Relaxed structures from a DFT study of an ordered monolayer of the phosphonic acid C12H11O3P (R-PO(OH)2 → RPO3H* + H*, R = biphenyl-4-yl, H* on a surface anion) on bare GaN(10-10)

They can include metastable forms, forms that only their symmetry keeps from distorting, and reference structures, such as a clean host or a free molecule. Many lattices were held, and may come from another functional. Learned potentials proposed many of the starting structures, and made any amorphous part.

A slab (24 C, 24 Ga, 22 H, 24 N, 6 O and 2 P atoms), relaxed in rev-vdW-DF2 with the first 24 atoms held:
102
Lattice="-8.053 1.5158 0 -0.3234 -6.0632 0 0 0 42" pbc="T T F"
N -2.652 -5.104 1
N -7.912 -2.072 1
N -5.12 -0.557 1
Ga -7.057 -3.647 1.248
Ga -4.265 -2.131 1.248
Ga -1.473 -0.616 1.248
Ga -1.551 -3.802 1.797
Ga -6.812 -0.77 1.797
Ga -4.02 0.746 1.797
N -5.271 -3.609 1.881
N -2.479 -2.093 1.881
N -7.74 0.939 1.881
N -1.259 -4.341 3.729
N -6.519 -1.309 3.729
N -3.727 0.207 3.729
Ga -0.334 -6.043 3.779
Ga -5.595 -3.012 3.779
Ga -2.803 -1.496 3.779
Ga -2.953 -4.549 4.622
N -6.677 -4.348 4.649
N -3.885 -2.832 4.649
Ga -8.214 -1.517 4.622
N -1.093 -1.316 4.649
Ga -5.422 -0.001 4.622
N -2.66 -5.097 6.49
Ga -6.982 -3.783 6.507
Ga -4.19 -2.265 6.515
N -7.911 -2.066 6.487
Ga -1.405 -0.749 6.511
N -5.121 -0.549 6.502
Ga -4.347 -5.303 7.44
Ga -1.562 -3.779 7.406
N -5.285 -3.585 7.438
Ga -6.82 -0.759 7.429
N -7.751 0.958 7.422
N -2.496 -2.06 7.453
N -1.25 -4.343 9.236
Ga -0.328 -6.046 9.26
Ga -5.591 -3.012 9.287
Ga -2.802 -1.503 9.321
N -6.519 -1.31 9.299
N -3.717 0.205 9.313
N -6.676 -4.345 10.137
N -1.073 -1.323 10.15
Ga -2.924 -4.536 10.195
Ga -0.174 -3.035 10.191
N -3.879 -2.864 10.156
Ga -5.436 0.021 10.203
H -6.875 -4.132 11.137
H -1.104 -1.031 11.148
H -4.109 -2.702 11.168
O -2.471 -4.825 11.992
O -0.236 -3.525 11.976
O -5.307 -0.214 12.016
O -8.37 -4.526 12.518
P -1.004 -4.712 12.646
H -2.829 -0.174 12.666
O -5.063 -2.685 12.759
O -3.122 -1.107 12.889
P -4.719 -1.254 13.022
H -6.117 -4.733 13.828
H -0.395 -2.238 14.146
C -1.331 -4.187 14.326
C -5.222 -0.609 14.619
C -5.721 0.699 14.714
C -0.956 -2.919 14.792
H -2.018 0.022 14.832
C -2.058 -5.041 15.171
H -4.729 -2.408 15.726
C -5.124 -1.389 15.781
C -6.463 -4.864 15.944
H -6.855 -3.846 15.965
C -1.338 -2.51 16.07
C -2.445 -4.619 16.437
H -1.047 -1.51 16.395
C -2.117 -3.331 16.908
C -5.54 -0.876 17.009
H -3.018 -5.31 17.059
C -6.073 0.427 17.119
H -7.672 -3.237 17.607
H -5.454 -1.52 17.886
C -2.609 -2.85 18.223
H -1.272 -1.137 18.352
C -6.551 0.969 18.42
H -4.096 -4.418 18.463
C -7.51 -3.837 18.504
C -2.089 -1.687 18.824
C -3.641 -3.527 18.9
H -5.905 -0.73 19.613
C -6.396 0.244 19.618
H -0.397 -3.867 19.748
C -7.959 -3.328 19.723
C -2.586 -1.217 20.04
C -4.129 -3.069 20.124
H -2.165 -0.306 20.471
H -4.937 -3.615 20.616
C -3.605 -1.908 20.699
C -6.849 0.75 20.836
C -7.793 -4.063 20.898
H -3.994 -1.54 21.652
H -6.715 0.157 21.745
H -8.15 -3.667 21.852

A slab (24 C, 24 Ga, 22 H, 24 N, 6 O and 2 P atoms), relaxed in rev-vdW-DF2 with the first 24 atoms held:
102
Lattice="-8.053 1.5158 0 -0.3234 -6.0632 0 0 0 42" pbc="T T F"
N -2.652 -5.104 1
N -7.912 -2.072 1
N -5.12 -0.557 1
Ga -7.057 -3.647 1.248
Ga -4.265 -2.131 1.248
Ga -1.473 -0.616 1.248
Ga -1.551 -3.802 1.797
Ga -6.812 -0.77 1.797
Ga -4.02 0.746 1.797
N -5.271 -3.609 1.881
N -2.479 -2.093 1.881
N -7.74 0.939 1.881
N -1.259 -4.341 3.729
N -6.519 -1.309 3.729
N -3.727 0.207 3.729
Ga -0.334 -6.043 3.779
Ga -5.595 -3.012 3.779
Ga -2.803 -1.496 3.779
Ga -2.953 -4.549 4.622
N -6.677 -4.348 4.649
N -3.885 -2.832 4.649
Ga -8.214 -1.517 4.622
N -1.093 -1.316 4.649
Ga -5.422 -0.001 4.622
N -2.664 -5.102 6.49
Ga -6.987 -3.78 6.511
Ga -4.195 -2.262 6.503
N -7.908 -2.059 6.504
Ga -1.394 -0.749 6.51
N -5.129 -0.55 6.491
Ga -1.563 -3.792 7.409
N -5.289 -3.574 7.435
N -2.491 -2.07 7.416
Ga -4.045 0.762 7.432
N -7.744 0.959 7.446
Ga -6.803 -0.755 7.46
Ga -2.817 -1.469 9.243
N -1.261 -4.376 9.253
Ga -5.59 -3.009 9.28
N -6.504 -1.302 9.345
N -3.782 0.207 9.277
Ga -8.041 1.51 9.301
Ga -2.967 -4.557 10.141
N -3.854 -2.849 10.102
N -1.1 -1.344 10.127
N -6.645 -4.34 10.196
Ga -0.201 -3.049 10.169
Ga -5.452 -0.007 10.418
H -6.868 -4.004 11.148
H -3.944 -2.555 11.084
H -1.28 -1.148 11.144
O -8.198 -2.298 11.919
O -4.334 -0.613 11.918
O -2.9 -4.854 11.982
O -6.889 -0.154 12.107
H -5.115 -1.791 12.64
P -3.05 -0.089 12.697
P -7.201 -1.479 12.789
O -2.047 -1.203 12.76
O -5.895 -2.4 12.884
H -0.138 -0.688 14.204
H -3.089 -3.641 14.257
C -3.574 0.413 14.343
C -7.786 -1.273 14.461
H -4.455 -1.529 14.763
C -3.625 -4.377 14.866
C -0.145 -1.525 14.902
H -7.459 -3.347 15.018
C -4.234 -0.53 15.147
C -7.818 -2.365 15.341
C -4.02 -4.058 16.169
C -0.598 -1.358 16.207
C -4.637 -0.2 16.434
H -0.964 -0.378 16.526
C -0.227 -3.705 16.642
H -3.772 -3.073 16.577
C -4.698 -4.992 16.972
H -5.198 -0.924 17.028
C -0.647 -2.443 17.099
H -8.284 -3.036 17.332
H -5.819 -2.681 17.848
C -5.154 -4.672 18.343
H -2.208 -4.138 18.55
C -1.13 -2.26 18.484
C -5.717 -3.421 18.644
H -0.141 -0.352 18.767
C -1.931 -3.236 19.102
C -0.806 -1.099 19.21
H -4.276 -0.535 19.173
C -4.741 0.435 19.372
C -6.197 -3.133 19.922
H -6.656 -2.16 20.121
C -2.413 -3.048 20.398
C -1.281 -0.914 20.508
C -5.21 0.725 20.653
H -3.061 -3.805 20.846
C -6.107 -4.094 20.933
C -2.092 -1.884 21.103
H -1.011 -0.007 21.054
H -5.126 -0.03 21.44
H -6.484 -3.874 21.934
H -2.475 -1.735 22.116

A slab (24 C, 24 Ga, 22 H, 24 N, 6 O and 2 P atoms), relaxed in rev-vdW-DF2 with the first 24 atoms held:
102
Lattice="8.3763 4.5474 0 -2.4687 4.5474 0 0 0 42" pbc="T T F"
N 0.464 2.475 1
N 3.256 3.991 1
N 6.048 5.507 1
Ga 1.319 0.9 1.248
Ga 4.111 2.416 1.248
Ga 6.903 3.932 1.248
Ga -1.228 2.262 1.797
Ga 1.564 3.777 1.797
Ga 4.356 5.293 1.797
N -2.155 3.97 1.881
N 0.637 5.486 1.881
N 3.429 7.002 1.881
N -0.935 1.723 3.729
N 1.857 3.239 3.729
N 4.649 4.754 3.729
Ga -0.011 0.02 3.779
Ga 2.781 1.536 3.779
Ga 5.573 3.052 3.779
Ga 0.163 3.03 4.622
Ga 2.955 4.546 4.622
N -0.769 4.747 4.649
Ga 5.747 6.062 4.622
N 2.023 6.263 4.649
N 4.815 7.778 4.649
Ga 1.392 0.767 6.51
Ga 4.185 2.279 6.514
N 0.464 2.483 6.488
Ga 6.976 3.799 6.504
N 3.255 3.999 6.507
N 6.036 5.508 6.489
Ga 1.554 3.791 7.432
Ga 4.351 5.311 7.445
N 0.62 5.509 7.441
Ga 7.136 6.822 7.406
N 3.422 7.031 7.431
N 6.206 8.541 7.427
N 7.434 6.261 9.239
Ga 2.786 1.529 9.295
Ga 5.584 3.048 9.278
N 1.854 3.226 9.299
Ga 8.361 4.56 9.275
N 4.66 4.753 9.325
N -0.763 4.73 10.144
N 2.042 6.241 10.103
Ga 0.148 3.019 10.18
Ga 2.945 4.55 10.211
Ga 5.761 6.071 10.228
N 4.814 7.767 10.163
H -0.972 4.92 11.143
H 2.041 6.539 11.114
H 4.698 8.068 11.15
O 0.184 2.382 11.955
O 6.3 5.736 11.997
O 2.921 4.286 12.051
O 4.971 2.816 12.57
O -1.919 3.697 12.56
H 1.672 2.095 12.732
P -1.258 2.355 12.678
O 2.645 1.904 12.892
P 3.577 3.206 12.966
H 6.986 4.343 14.221
H 3.649 5.915 14.17
C -0.884 1.894 14.362
C 3.509 3.804 14.65
H -0.303 3.932 14.809
C 7.379 5.138 14.859
C 3.648 5.163 14.967
C -0.373 2.908 15.188
H 0.876 6.337 15.43
C 3.47 2.848 15.674
C 7.81 4.855 16.154
C 3.769 5.55 16.304
C 0.051 2.613 16.479
H 5.277 8.369 16.497
H 3.869 6.61 16.552
C -0.012 1.3 16.99
C 3.613 3.244 16.999
H 0.451 3.428 17.083
C 3.776 4.596 17.332
H 3.596 2.497 17.795
C 0.518 0.976 18.341
H 5.917 7.95 18.294
H 6.047 4.297 18.742
H 1.196 2.993 18.795
C 3.994 4.969 18.757
C -2.011 4.216 18.869
C 1.125 1.963 19.144
H 1.98 5.678 19.111
C 5.245 4.729 19.346
C 2.969 5.512 19.545
C -1.49 3.914 20.126
C 1.655 1.662 20.399
H -1.553 2.888 20.494
C 5.471 5.034 20.689
C -0.883 4.907 20.899
C 3.195 5.822 20.888
H 2.123 2.46 20.983
H 6.454 4.835 21.126
C 4.446 5.586 21.462
H 2.387 6.253 21.484
H -0.462 4.665 21.878
H 4.622 5.832 22.512

A slab (12 C, 16 Ga, 11 H, 16 N, 3 O and 1 P atoms), relaxed in rev-vdW-DF2 with the first 16 atoms held:
59
Lattice="0.3234 6.0632 0 -5.2608 3.0316 0 0 0 42" pbc="T T F"
N -4.797 5.507 1
N -2.005 7.022 1
Ga -3.942 3.932 1.248
Ga -1.15 5.448 1.248
Ga -1.228 2.262 1.797
Ga -3.697 6.809 1.797
N -2.155 3.97 1.881
N -4.624 8.518 1.881
N -0.935 1.723 3.729
N -3.404 6.27 3.729
Ga -0.011 0.02 3.779
Ga -2.48 4.567 3.779
N -3.561 3.231 4.649
N -0.769 4.747 4.649
Ga -5.098 6.062 4.622
Ga -2.306 7.578 4.622
Ga -3.87 3.798 6.513
Ga -1.076 5.315 6.513
N -4.806 5.511 6.488
N -2.003 7.033 6.488
Ga -1.232 2.27 7.438
N -2.164 3.987 7.438
Ga -3.708 6.831 7.399
N -4.643 8.553 7.458
N -3.401 6.267 9.217
Ga -0.011 0.019 9.321
N -0.934 1.723 9.316
Ga -2.477 4.564 9.276
N -3.546 3.218 10.182
N -0.766 4.725 10.184
Ga -5.07 6.07 10.198
Ga -2.327 7.563 10.193
H -3.618 3.531 11.171
H -0.987 4.952 11.174
O -4.54 5.64 11.904
O -2.252 6.89 11.902
P -3.161 5.842 12.669
O -2.451 4.529 12.803
H -2.571 2.285 13.866
C -3.663 6.724 14.152
C -3.076 7.96 14.461
H 0.023 2.286 14.67
C -4.762 6.275 14.904
C -3.928 2.684 15.48
H -3.491 3.669 15.664
C -0.024 4.037 15.921
C -4.729 8.33 16.211
H -0.877 3.672 16.499
H -2.113 5.683 16.715
C -0.07 6.187 17.23
C -1.467 6.269 17.375
H -3.76 3.907 17.963
C -4.848 3.967 18.05
C -2.038 7.136 18.307
H -3.126 7.203 18.384
C -0.159 1.8 18.982
C -1.549 1.876 19.112
H -4.776 5.452 19.61
H -1.999 2.561 19.835

A slab (12 C, 16 Ga, 11 H, 16 N, 3 O and 1 P atoms), relaxed in rev-vdW-DF2 with the first 16 atoms held:
59
Lattice="5.5842 3.0316 0 -2.4687 4.5474 0 0 0 42" pbc="T T F"
N 0.464 2.475 1
N 3.256 3.991 1
Ga 1.319 0.9 1.248
Ga 4.111 2.416 1.248
Ga -1.228 2.262 1.797
Ga 1.564 3.777 1.797
N -2.155 3.97 1.881
N 0.637 5.486 1.881
N -0.935 1.723 3.729
N 1.857 3.239 3.729
Ga -0.011 0.02 3.779
Ga 2.781 1.536 3.779
Ga 0.163 3.03 4.622
Ga 2.955 4.546 4.622
N -0.769 4.747 4.649
N 2.023 6.263 4.649
Ga 1.384 0.762 6.511
Ga 4.192 2.286 6.512
N 0.449 2.475 6.491
N 3.265 4.004 6.491
Ga 1.558 3.79 7.394
N 0.626 5.507 7.414
Ga -1.237 2.279 7.45
N -2.171 4 7.469
N 1.864 3.229 9.222
Ga -0.011 0.023 9.332
Ga 2.787 1.526 9.253
N -0.937 1.727 9.33
Ga 0.193 3.048 10.199
Ga 2.926 4.532 10.199
N -0.751 4.738 10.167
N 2.021 6.243 10.167
H -0.764 5.063 11.158
H 1.756 6.432 11.158
O 0.662 2.715 11.951
O 2.955 3.958 11.955
P 2.09 2.819 12.632
O 0.328 6.039 12.557
H 3.069 5.131 14.138
C 1.719 3.448 14.27
H 0.247 1.907 14.676
C 2.31 4.627 14.74
C 0.712 2.833 15.03
C 1.876 5.198 15.934
C 0.274 3.416 16.215
H 2.302 6.153 16.254
C 0.836 4.619 16.679
H -0.513 2.928 16.795
H -1.753 4.807 17.469
C 0.312 5.294 17.887
C -1.066 5.304 18.16
H 2.248 5.958 18.592
C 1.169 5.981 18.765
C 0.894 1.446 19.261
H -0.186 1.466 19.435
C 3.13 2.119 19.868
C 1.755 2.136 20.117
H 3.815 2.642 20.541
H 1.356 2.69 20.97

A slab (12 C, 16 Ga, 11 H, 16 N, 3 O and 1 P atoms), relaxed in rev-vdW-DF2 with the first 16 atoms held:
59
Lattice="0.3234 6.0632 0 -5.2608 3.0316 0 0 0 42" pbc="T T F"
N -4.797 5.507 1
N -2.005 7.022 1
Ga -3.942 3.932 1.248
Ga -1.15 5.448 1.248
Ga -1.228 2.262 1.797
Ga -3.697 6.809 1.797
N -2.155 3.97 1.881
N -4.624 8.518 1.881
N -0.935 1.723 3.729
N -3.404 6.27 3.729
Ga -0.011 0.02 3.779
Ga -2.48 4.567 3.779
N -3.561 3.231 4.649
N -0.769 4.747 4.649
Ga -5.098 6.062 4.622
Ga -2.306 7.578 4.622
Ga -3.87 3.796 6.513
Ga -1.075 5.314 6.513
N -4.804 5.51 6.489
N -2.002 7.031 6.489
Ga -1.23 2.268 7.438
N -2.163 3.985 7.434
Ga -3.708 6.83 7.401
N -4.642 8.551 7.458
N -3.399 6.262 9.22
Ga -0.007 0.017 9.323
N -0.931 1.72 9.317
Ga -2.474 4.559 9.272
N -3.541 3.214 10.178
N -0.764 4.722 10.177
Ga -5.07 6.069 10.197
Ga -2.324 7.559 10.195
H -3.595 3.521 11.171
H -0.996 4.94 11.168
O -4.559 5.68 11.923
O -2.262 6.905 11.912
O -2.448 4.514 12.724
P -3.164 5.832 12.656
H -0.464 3.405 13.953
C -3.577 6.675 14.187
C -4.919 6.879 14.543
H -1.836 1.094 14.659
C -2.563 7.3 14.932
C 0.026 4.694 15.602
H -1.026 4.885 15.829
C -3.212 2.085 15.986
C -4.233 8.399 16.32
H -2.411 2.566 16.555
H -3.365 4.726 16.804
C -4.919 3.324 17.359
C -4.194 4.523 17.487
H -1.006 5.216 18.133
C -0.438 6.147 18.206
C -4.562 5.483 18.43
H -3.999 6.418 18.494
C -1.128 1.044 19.149
C -0.401 2.232 19.263
H -1.664 6.927 19.8
H -0.694 2.989 19.996

A slab (24 C, 40 Ga, 22 H, 40 N, 6 O and 2 P atoms), relaxed in rev-vdW-DF2 with the first 40 atoms held:
134
Lattice="-13.6372 -1.5158 0 -0.3234 -6.0632 0 0 0 42" pbc="T T F"
N -5.444 -6.62 1
N -13.497 -5.104 1
N -2.652 -5.104 1
N -10.705 -3.588 1
N -7.912 -2.072 1
Ga -12.642 -6.679 1.248
Ga -9.85 -5.163 1.248
Ga -7.057 -3.647 1.248
Ga -4.265 -2.131 1.248
Ga -1.473 -0.616 1.248
Ga -4.343 -5.317 1.797
Ga -12.396 -3.802 1.797
Ga -1.551 -3.802 1.797
Ga -9.604 -2.286 1.797
Ga -6.812 -0.77 1.797
N -10.855 -6.64 1.881
N -8.063 -5.125 1.881
N -5.271 -3.609 1.881
N -13.324 -2.093 1.881
N -2.479 -2.093 1.881
N -4.051 -5.856 3.729
N -12.104 -4.341 3.729
N -1.259 -4.341 3.729
N -9.312 -2.825 3.729
N -6.519 -1.309 3.729
Ga -11.179 -6.043 3.779
Ga -0.334 -6.043 3.779
Ga -8.387 -4.527 3.779
Ga -5.595 -3.012 3.779
Ga -2.803 -1.496 3.779
N -12.261 -7.38 4.649
Ga -5.745 -6.065 4.622
N -9.469 -5.864 4.649
Ga -2.953 -4.549 4.622
N -6.677 -4.348 4.649
Ga -11.006 -3.033 4.622
Ga -0.161 -3.033 4.622
N -3.885 -2.832 4.649
Ga -8.214 -1.517 4.622
N -1.093 -1.316 4.649
Ga -12.562 -6.828 6.527
N -5.439 -6.612 6.486
Ga -9.78 -5.292 6.513
N -13.493 -5.109 6.486
N -2.662 -5.1 6.488
Ga -6.978 -3.784 6.512
N -10.714 -3.578 6.514
Ga -4.192 -2.269 6.51
N -7.917 -2.073 6.486
Ga -1.402 -0.748 6.511
Ga -7.14 -6.816 7.393
Ga -4.345 -5.309 7.437
N -8.076 -5.097 7.44
Ga -12.428 -3.797 7.43
Ga -1.56 -3.787 7.406
N -5.279 -3.591 7.449
Ga -9.608 -2.256 7.417
N -13.349 -2.081 7.434
N -2.5 -2.066 7.44
N -10.853 -6.602 7.454
N -1.262 -4.338 9.223
N -6.517 -1.312 9.213
Ga -13.949 -7.547 9.316
N -4.047 -5.866 9.311
Ga -8.374 -4.562 9.292
N -12.124 -4.374 9.338
Ga -5.588 -3.01 9.291
N -9.294 -2.853 9.314
Ga -2.79 -1.509 9.293
Ga -11.2 -6.079 9.353
Ga -11.095 -2.907 9.973
N -12.272 -7.381 10.168
Ga -5.753 -6.082 10.192
N -9.451 -5.894 10.196
Ga -2.919 -4.562 10.214
N -6.658 -4.365 10.175
N -3.871 -2.86 10.2
Ga -8.18 -1.529 10.194
N -1.081 -1.337 10.163
Ga -0.209 -3.069 10.252
H -1.248 -0.996 11.128
H -9.488 -5.638 11.2
H -6.854 -4.099 11.157
H -4.052 -2.53 11.165
O -2.291 -5.182 11.834
O -7.606 -2.053 11.886
O -5.348 -0.806 11.874
O -0.27 -3.58 12.015
P -6.724 -0.972 12.673
O -7.78 -5.726 12.767
P -1.353 -4.378 12.862
H -12.107 -6.522 12.975
C -12.646 -7.293 13.528
C -0.406 -5.693 13.645
O -2.159 -3.534 13.782
H -9.926 -4.413 14.034
H -7.742 -3.36 14.026
H -10.533 -2.294 14.049
C -11.624 -2.28 14.118
C -6.195 -1.842 14.142
C -0.758 -0.617 14.378
C -6.84 -3.023 14.538
H -1.848 -0.593 14.462
H -4.497 -0.529 14.486
C -12.296 -3.281 14.848
C -5.006 -1.45 14.784
C -10.348 -4.877 14.93
C -13.692 -3.177 14.969
H -8.731 -6.286 15.06
C -9.67 -5.951 15.506
C -11.567 -4.417 15.46
C -6.274 -3.828 15.523
H -0.621 -2.442 15.478
H -6.756 -4.775 15.776
C -4.443 -2.267 15.756
H -2.431 -4.116 16.096
C -5.045 -3.488 16.113
H -3.504 -1.97 16.23
C -10.2 -6.604 16.621
C -12.084 -5.083 16.588
C -2.975 -4.652 16.879
H -13.018 -4.74 17.038
C -4.36 -4.441 17.013
H -9.351 -1.393 17.059
C -11.413 -6.165 17.157
H -1.253 -5.769 17.535
C -2.324 -5.595 17.675
H -11.839 -6.666 18.029
C -5.071 -5.197 17.96
H -6.148 -5.042 18.075
C -3.04 -6.337 18.618
C -4.415 -6.134 18.758
H -2.208 -1.019 19.234
H -4.659 -0.651 19.489

A slab (24 C, 40 Ga, 22 H, 40 N, 6 O and 2 P atoms), relaxed in rev-vdW-DF2 with the first 40 atoms held:
134
Lattice="-13.6372 -1.5158 0 -0.3234 -6.0632 0 0 0 42" pbc="T T F"
N -5.444 -6.62 1
N -13.497 -5.104 1
N -2.652 -5.104 1
N -10.705 -3.588 1
N -7.912 -2.072 1
Ga -12.642 -6.679 1.248
Ga -9.85 -5.163 1.248
Ga -7.057 -3.647 1.248
Ga -4.265 -2.131 1.248
Ga -1.473 -0.616 1.248
Ga -4.343 -5.317 1.797
Ga -12.396 -3.802 1.797
Ga -1.551 -3.802 1.797
Ga -9.604 -2.286 1.797
Ga -6.812 -0.77 1.797
N -10.855 -6.64 1.881
N -8.063 -5.125 1.881
N -5.271 -3.609 1.881
N -13.324 -2.093 1.881
N -2.479 -2.093 1.881
N -4.051 -5.856 3.729
N -12.104 -4.341 3.729
N -1.259 -4.341 3.729
N -9.312 -2.825 3.729
N -6.519 -1.309 3.729
Ga -11.179 -6.043 3.779
Ga -0.334 -6.043 3.779
Ga -8.387 -4.527 3.779
Ga -5.595 -3.012 3.779
Ga -2.803 -1.496 3.779
N -12.261 -7.38 4.649
Ga -5.745 -6.065 4.622
N -9.469 -5.864 4.649
Ga -2.953 -4.549 4.622
N -6.677 -4.348 4.649
Ga -11.006 -3.033 4.622
Ga -0.161 -3.033 4.622
N -3.885 -2.832 4.649
Ga -8.214 -1.517 4.622
N -1.093 -1.316 4.649
Ga -12.574 -6.809 6.514
N -5.453 -6.615 6.487
Ga -9.769 -5.298 6.511
N -13.507 -5.094 6.514
N -2.647 -5.11 6.484
Ga -6.982 -3.784 6.512
N -10.707 -3.587 6.484
Ga -4.192 -2.263 6.513
N -7.908 -2.065 6.483
Ga -1.394 -0.767 6.531
N -10.868 -6.612 7.434
Ga -4.347 -5.304 7.406
N -8.073 -5.104 7.448
Ga -12.396 -3.771 7.413
Ga -1.585 -3.797 7.428
N -5.286 -3.583 7.439
Ga -9.609 -2.266 7.392
N -2.504 -2.081 7.448
Ga -6.817 -0.76 7.43
N -13.323 -2.056 7.458
N -4.046 -5.852 9.225
N -9.311 -2.82 9.213
Ga -11.163 -6.08 9.287
Ga -8.385 -4.515 9.294
N -12.078 -4.368 9.307
N -1.278 -4.379 9.334
Ga -5.578 -3.026 9.293
Ga -2.78 -1.484 9.34
N -6.518 -1.323 9.298
Ga -0.03 -0.022 9.361
Ga -0.24 -2.913 9.949
Ga -5.73 -6.065 10.175
N -9.452 -5.875 10.171
N -6.672 -4.365 10.176
Ga -10.97 -3.042 10.196
N -3.877 -2.851 10.19
Ga -8.22 -1.528 10.19
N -11.918 -1.344 10.192
N -1.094 -1.331 10.188
Ga -2.989 -4.583 10.26
H -12.265 -7.15 11.197
H -9.65 -5.618 11.156
H -6.765 -4.075 11.169
H -4.077 -2.552 11.162
O -5.157 -6.575 11.854
O -10.391 -3.54 11.894
O -8.162 -2.254 11.898
O -2.979 -5.217 12.007
P -4.371 -5.489 12.732
P -9.542 -2.425 12.675
O -10.637 -7.203 12.757
O -5.183 -4.25 12.937
H -1.75 -1.115 13.42
H -6.996 -2.553 14.121
C -9.052 -3.254 14.185
C -2.502 -1.215 14.208
C -3.655 -0.417 14.172
H -10.989 -4.182 14.484
C -7.733 -3.159 14.653
C -9.965 -4.086 14.852
H -5.853 -6.01 15.14
C -2.329 -2.14 15.235
C -4.62 -0.552 15.18
H -1.423 -2.752 15.263
C -7.333 -3.907 15.759
C -9.555 -4.83 15.951
H -2.283 -4.811 16.042
H -6.287 -3.854 16.074
C -3.294 -2.288 16.247
C -4.436 -1.469 16.21
C -8.226 -4.773 16.413
H -10.278 -5.475 16.456
H -5.204 -1.57 16.982
H -8.801 -1.201 17.029
C -2.539 -4.537 17.068
C -3.103 -3.277 17.331
C -7.782 -5.637 17.53
C -8.37 -6.9 17.73
H -1.589 -0.374 17.869
C -2.34 -5.458 18.096
H -6.272 -4.265 18.27
C -6.759 -5.234 18.407
C -3.474 -2.97 18.652
C -7.653 -1.651 18.79
H -8.121 -2.629 18.922
H -3.902 -1.989 18.874
C -2.699 -5.136 19.407
C -6.366 -6.049 19.469
C -3.269 -3.89 19.68
C -6.654 -1.226 19.67
H -5.573 -5.709 20.138
H -2.535 -5.857 20.212
H -6.348 -1.864 20.503
H -3.546 -3.627 20.705

A slab (24 C, 40 Ga, 22 H, 40 N, 6 O and 2 P atoms), relaxed in rev-vdW-DF2 with the first 40 atoms held:
134
Lattice="-13.6372 -1.5158 0 -0.3234 -6.0632 0 0 0 42" pbc="T T F"
N -5.444 -6.62 1
N -13.497 -5.104 1
N -2.652 -5.104 1
N -10.705 -3.588 1
N -7.912 -2.072 1
Ga -12.642 -6.679 1.248
Ga -9.85 -5.163 1.248
Ga -7.057 -3.647 1.248
Ga -4.265 -2.131 1.248
Ga -1.473 -0.616 1.248
Ga -4.343 -5.317 1.797
Ga -12.396 -3.802 1.797
Ga -1.551 -3.802 1.797
Ga -9.604 -2.286 1.797
Ga -6.812 -0.77 1.797
N -10.855 -6.64 1.881
N -8.063 -5.125 1.881
N -5.271 -3.609 1.881
N -13.324 -2.093 1.881
N -2.479 -2.093 1.881
N -4.051 -5.856 3.729
N -12.104 -4.341 3.729
N -1.259 -4.341 3.729
N -9.312 -2.825 3.729
N -6.519 -1.309 3.729
Ga -11.179 -6.043 3.779
Ga -0.334 -6.043 3.779
Ga -8.387 -4.527 3.779
Ga -5.595 -3.012 3.779
Ga -2.803 -1.496 3.779
N -12.261 -7.38 4.649
Ga -5.745 -6.065 4.622
N -9.469 -5.864 4.649
Ga -2.953 -4.549 4.622
N -6.677 -4.348 4.649
Ga -11.006 -3.033 4.622
Ga -0.161 -3.033 4.622
N -3.885 -2.832 4.649
Ga -8.214 -1.517 4.622
N -1.093 -1.316 4.649
Ga -12.573 -6.81 6.513
N -5.456 -6.615 6.49
Ga -9.768 -5.298 6.511
N -13.505 -5.094 6.511
N -2.647 -5.109 6.483
Ga -6.984 -3.785 6.511
N -10.705 -3.586 6.485
Ga -4.193 -2.262 6.512
N -7.907 -2.064 6.486
Ga -1.395 -0.766 6.528
N -10.866 -6.612 7.432
Ga -4.349 -5.303 7.404
Ga -12.396 -3.771 7.411
Ga -1.584 -3.796 7.423
N -5.288 -3.582 7.437
Ga -9.606 -2.266 7.396
N -2.505 -2.08 7.443
Ga -6.819 -0.76 7.438
N -8.073 -5.104 7.451
N -13.324 -2.057 7.453
N -4.044 -5.85 9.222
N -9.307 -2.819 9.22
Ga -11.163 -6.081 9.285
Ga -8.387 -4.517 9.297
N -12.077 -4.368 9.305
N -1.276 -4.376 9.324
Ga -5.58 -3.025 9.289
Ga -2.78 -1.482 9.333
N -6.52 -1.322 9.313
Ga -0.033 -0.021 9.354
Ga -0.238 -2.913 9.947
Ga -5.721 -6.065 10.181
N -9.452 -5.875 10.172
Ga -2.984 -4.577 10.247
N -6.671 -4.366 10.176
Ga -10.975 -3.04 10.193
N -3.878 -2.848 10.181
Ga -8.222 -1.532 10.21
N -11.925 -1.343 10.177
N -1.097 -1.331 10.18
H -12.266 -7.147 11.182
H -9.664 -5.623 11.156
H -6.755 -4.071 11.167
H -4.08 -2.555 11.155
O -5.117 -6.553 11.86
O -10.414 -3.498 11.908
O -8.194 -2.236 11.94
O -2.957 -5.175 12.006
O -10.697 -7.113 12.654
P -4.351 -5.447 12.727
P -9.606 -2.34 12.668
O -5.177 -4.211 12.903
H -2.452 -1.793 13.172
H -7.458 -4.082 13.709
C -2.954 -1.529 14.108
C -3.986 -6.385 14.206
C -9.271 -3.021 14.285
C -8.195 -3.896 14.495
H -2.428 -3.379 15.073
C -2.932 -2.415 15.179
H -10.987 -2.049 15.172
C -10.156 -2.74 15.336
C -4.615 -6.05 15.41
H -5.124 -5.087 15.493
C -8.037 -4.505 15.736
H -7.194 -5.182 15.891
C -3.629 -2.123 16.365
C -4.28 -0.882 16.477
C -9.978 -3.342 16.579
C -8.922 -4.247 16.796
H -8 -6.768 17.286
H -1.646 -3.735 17.337
H -10.688 -3.131 17.382
H -4.775 -0.613 17.413
C -3.716 -3.119 17.455
C -2.607 -3.893 17.834
H -5.821 -2.772 17.794
C -8.722 -4.898 18.11
C -4.94 -3.334 18.114
C -8.209 -6.205 18.2
C -2.715 -4.846 18.847
H -1.841 -5.439 19.127
C -5.049 -4.287 19.127
C -9.017 -4.215 19.303
H -9.394 -3.191 19.257
C -7.986 -6.8 19.442
C -3.935 -5.044 19.499
H -7.26 -1.751 19.493
H -6.013 -4.457 19.613
H -4.022 -5.8 20.283
C -8.797 -4.812 20.544
C -8.277 -6.106 20.62
H -9.023 -4.257 21.458
H -8.098 -6.574 21.591
